Calculated properties

polar orthorhombic HfO$_{2}$ (space group 29) with cation-site Ca at 3.12% and compensating O vacancies on 1.56% of the O sublattice, (001) film at -2% biaxial strain, one quasi-random Hf31CaO63 cell, uniform polarization reversal with the polar and spacer layers swapping roles / HSE06 on r2SCAN+rVV10 geometries (remark: not checked against measurements) / ferroelectric switching energy barrier: 74.0 meV per formula unit
substoichiometric polar Pca2_1 ZrO$_{2}$ with uncompensated oxygen vacancies occupying 1.56% of the O sublattice, stress-free, Zr32O63 cell, uniform polarization reversal through the tetragonal structure / PBEsol (remark: not checked against measurements) / ferroelectric switching energy barrier: 41.3 meV per formula unit / reaction energy of polarization switching, E$_{final}$ − E$_{initial}$, without dopant rearrangement: 0.1 meV per formula unit / ferroelectric polarization P$_{s}$ along c, half of the total reversal 2P_s: 55.4 μC/cm2
polar orthorhombic (Pca21) HfO2 with Lu on 12.5% of the cation sites and Ta on 12.5% of the cation sites, stress-free, one quasi-random Hf24Lu4Ta4O64 cell, uniform polarization reversal with the polar and spacer layers swapping roles / HSE06 on r2SCAN+rVV10 geometries (remark: not checked against measurements; may be too low, as this method's own top may lie elsewhere; another path to the same state is lower) / ferroelectric switching energy barrier: 29.7 meV per formula unit
wurtzite Al$_{0.67}$Sc$_{0.33}$N alloyed with Gd at 2.08% of the cation sites, stress-free, one quasi-random Al31Sc16GdN48 cell, uniform polarization reversal through the layered hexagonal structure / r2SCAN+rVV10 (remark: not checked against measurements) / ferroelectric switching energy barrier: 89.8 meV per formula unit / reaction energy of polarization switching, E$_{final}$ − E$_{initial}$, without dopant rearrangement: 5.8 meV per formula unit
polar orthorhombic (Pca21) HfO2 with Al on 12.5% of the cation sites, Ti on 6.25% of the cation sites and compensating vacancies on 3.12% of the O sites, stress-free, one quasi-random Hf26Al4Ti2O62 cell, lowest unconstrained path found for polarization reversal in 32 formula units / r2SCAN+rVV10 (remark: not checked against measurements; the polar phase is strongly distorted; the path passes a structure below both polar states) / ferroelectric switching energy barrier: 7.2 meV per formula unit
wurtzite AlN with La on 25% of the cation sites, stress-free, one quasi-random Al36La12N48 cell, uniform polarization reversal through the layered hexagonal structure / PBEsol (remark: not checked against measurements) / ferroelectric switching energy barrier: 267.0 meV per formula unit / reaction energy of polarization switching, E$_{final}$ − E$_{initial}$, without dopant rearrangement: 16.9 meV per formula unit / ferroelectric polarization P$_{s}$ along c, half of the total reversal 2P_s: 114.7 μC/cm2
polar Pca2₁ orthorhombic HfO$_{2}$, (011) film at -1% biaxial strain, uniform polarization reversal with the polar and spacer layers swapping roles / LDA (remark: not checked against measurements) / ferroelectric switching energy barrier: 76.4 meV per formula unit / ferroelectric polarization P$_{s}$ along c, half of the total reversal 2P_s: 58.7 μC/cm2
wurtzite Al$_{0.67}$Sc$_{0.33}$N alloyed with La at 8.33% of the cation sites, (0001) film at +3% biaxial strain, one quasi-random Al28Sc16La4N48 cell, lowest unconstrained path found for polarization reversal in 48 formula units / r2SCAN+rVV10 (remark: not checked against measurements) / ferroelectric switching energy barrier: 40.0 meV per formula unit